First-principles data

* Ga₂PAs (space group P3m1), under biaxial strain of +1.5% in the (0001) plane: DFT (PBEsol) εzz (z normal to the (0001) plane) -0.546 %
* zinc-blende SnGe: WC transverse sound velocity vt of the polycrystalline aggregate 2.354 km s⁻¹, Debye temperature from elastic constants 252.9 K
* Li2Cu2SnS4 (space group I-42m): DFT (PBE) hole effective mass (harmonic mean over directions) 0.298 m0
* PbO (space group Cmce): r²SCAN+rVV10 (remark: doubtful) formation energy from the elements -1.3 eV atom⁻¹ [experimental value: PbO (β (yellow)): formation enthalpy -51.94 kcal/mol (298 K)]
* Hf₄ZrN₅ (space group R3̄m), at 6 GPa: DFT (PBEsol) cell volume per atom 11 A^3/atom
* ZnSnO₃ (space group R32), under biaxial strain of -1.2% in the (0001) plane: DFT (PBE) calculated Eg 1.0 eV [experimental value: ZnSnO3 (phase not stated): band gap 3.5 eV (1e+20 carriers per cm³)]
* PbSi₃C₂Ge₂ (space group Pmm2): GFN1-xTB (tight binding) density of states within about 0.2 eV of the Fermi energy 0.248 states/eV per atom
* SnWO₅ (space group Pm), uniaxial strain ε = +2.4% along [100]: DFT (PBEsol) d_max from Sn to its first coordination shell 2.195 Å, average transverse strain -0.496 %